[LDA (VWN)] copper arsenide Cu2As (P4/nmm, no. 129): average DOS within approximately ±0.2 eV of the Fermi level = 0.360 states/eV per atom
[GGA-PBE] (100) D022 niobium trialuminide surface, film thickness 5.7 Å: average DOS within approximately ±0.2 eV of the Fermi level = 0.663 states/eV per atom
[GGA-PBEsol] W-Mo compound WMo3 (R-3m, no. 166), (0001) face, film thickness 5.4 Å: average DOS within approximately ±0.2 eV of the Fermi level = 1.191 states/eV per atom
[GGA-PBEsol] ZrTiSi4 (F222): average DOS within approximately ±0.2 eV of the Fermi level = 0.350 states/eV per atom
[PBE+D3(BJ)] ReWS2Te2 (Pm, no. 6), atomically thin sheet, layer count 2: average DOS within approximately ±0.2 eV of the Fermi level = 0.427 states/eV per atom
[GGA-PBE] TiGaSb (Fdd2), (100) surface, 6.7 Å film: average DOS within approximately ±0.2 eV of the Fermi level = 0.918 states/eV per atom
[revPBE] WP2 (tungsten diphosphide) (Cmc2_1, no. 36), (010) face, film thickness 22.3 Å: average DOS within approximately ±0.2 eV of the Fermi level = 0.270 states/eV per atom
[PBE+D3(BJ)] TaMoS4 (Cm), sheet, 2 layers: average DOS within approximately ±0.2 eV of the Fermi level = 0.446 states/eV per atom
[GGA-PBEsol] Co-Cu compound CoCu (P-6m2, no. 187), (11-20) face, film thickness 4.9 Å: average DOS within approximately ±0.2 eV of the Fermi level = 1.140 states/eV per atom, spin polarization near the Fermi level = -62.81 %, largest atomic spin magnetic moment = 1.837 μB
[GGA-PBE] tantalum niobium carbide TaNbC2 (R-3m, no. 166), (11-20) face, film thickness 9.4 Å: average DOS within approximately ±0.2 eV of the Fermi level = 0.398 states/eV per atom
[DFT-LDA] ZrN (zirconium mononitride), thin (10-10)-oriented layer, t ≈ 8 Å, outermost Zr atoms replaced with Hf: average DOS within approximately ±0.2 eV of the Fermi level = 0.380 states/eV per atom
[WC] tungsten molybdenum silicide W2MoSi6 (C2/m, no. 12), (001) face, film thickness 4.5 Å: average DOS within approximately ±0.2 eV of the Fermi level = 0.557 states/eV per atom
[DFT-LDA] Heusler SnNi2Li: average DOS within approximately ±0.2 eV of the Fermi level = 0.616 states/eV per atom, Fermi-surface average of vF = 5.404 10⁵ m/s
[GGA-PBEsol] (010) marcasite-type sodium superoxide surface, film thickness 5.6 Å: average DOS within approximately ±0.2 eV of the Fermi level = 1.179 states/eV per atom
[optB88-vdW] tungsten molybdenum silicide WMoSi4 (Cmmm, no. 65): average DOS within approximately ±0.2 eV of the Fermi level = 0.079 states/eV per atom
[RPBE] NiAuSn2 (P-3m1): average DOS within approximately ±0.2 eV of the Fermi level = 0.471 states/eV per atom, Fermi-surface average of vF = 7.146 10⁵ m/s
[r²SCAN] FeSb2 (iron diantimonide), thin (010)-oriented layer, t ≈ 13 Å, outermost Sb atoms replaced with Sn: average DOS within approximately ±0.2 eV of the Fermi level = 0.532 states/eV per atom, spin polarization near the Fermi level = 13.17 %, largest atomic spin magnetic moment = 2.166 μB
[DFT-LDA] hafnium titanium selenide Hf2TiSe6 (C2/m, no. 12) (remark: doubtful): average DOS within approximately ±0.2 eV of the Fermi level = 0.189 states/eV per atom
[GGA-PBEsol] Co-Pt-Cu compound Co2PtCu (Pmmm, no. 47), (110) face, film thickness 8.4 Å: average DOS within approximately ±0.2 eV of the Fermi level = 1.149 states/eV per atom, spin polarization near the Fermi level = -71.06 %, largest atomic spin magnetic moment = 1.807 μB
[GGA-PBE] Re (rhenium) (P6_3/mmc, no. 194): average DOS within approximately ±0.2 eV of the Fermi level = 0.732 states/eV per atom, Fermi-surface average of vF = 5.232 10⁵ m/s
[GGA-PBE] YNi2B2C (yttrium nickel borocarbide) (I4/mmm, no. 139), (100) face, film thickness 7.1 Å: average DOS within approximately ±0.2 eV of the Fermi level = 0.507 states/eV per atom
[GGA-PBE] CoB (cobalt monoboride) (Pnma, no. 62) (remark: doubtful): average DOS within approximately ±0.2 eV of the Fermi level = 0.209 states/eV per atom
[rev-vdW-DF2] SnSi2C3 (Imm2, no. 44): average DOS within approximately ±0.2 eV of the Fermi level = 0.272 states/eV per atom
[GGA-PBEsol] tantalum hafnium silicide Ta2HfSi6 (C222, no. 21), (001) face, film thickness 6.6 Å: average DOS within approximately ±0.2 eV of the Fermi level = 0.938 states/eV per atom
[GGA-PBE] InSn (P4/mmm), (110) surface, 4.7 Å film: average DOS within approximately ±0.2 eV of the Fermi level = 0.709 states/eV per atom
[DFT-LDA] Ca-Bi compound CaBi2 (Cmcm, no. 63), (001) face, film thickness 6.8 Å: average DOS within approximately ±0.2 eV of the Fermi level = 1.004 states/eV per atom
[GGA-PBEsol] hafnium nickel silicide HfNi2Si2 (I4/mmm, no. 139), (100) face, film thickness 3.7 Å: average DOS within approximately ±0.2 eV of the Fermi level = 0.617 states/eV per atom
[PBE+D3(BJ)] NbS2 (P-3m1), sheet, 2 layers: average DOS within approximately ±0.2 eV of the Fermi level = 0.571 states/eV per atom
[GGA-PBE] Ba-La-Bi compound BaLaBi (Imm2, no. 44), (010) face, film thickness 7.8 Å: average DOS within approximately ±0.2 eV of the Fermi level = 1.264 states/eV per atom
[PBE+D3(BJ)] tin cadmium telluride SnCdTe2 (R-3m, no. 166): average DOS within approximately ±0.2 eV of the Fermi level = 0.274 states/eV per atom, Fermi-surface average of vF = 6.743 10⁵ m/s
[LDA (VWN)] fcc palladium: average DOS within approximately ±0.2 eV of the Fermi level = 2.127 states/eV per atom, Fermi-surface average of vF = 2.981 10⁵ m/s
[GGA-PBE] HfTiN2 (P4/mmm): average DOS within approximately ±0.2 eV of the Fermi level = 0.411 states/eV per atom, Fermi-surface average of vF = 7.349 10⁵ m/s